Simulation summary

The (010) surface of LuTaO4 (space group Pc) (15.1 Å film) was studied in hybrid DFT (HSE06), where its electron affinity equals 3.02 eV.
a (112̄0)-oriented ordered AlP₀.₇₅As₀.₂₅ surface (space group #160) (5.9-Å-thick slab) was studied in PBE+D3(BJ), where its electron affinity equals 5.11 eV.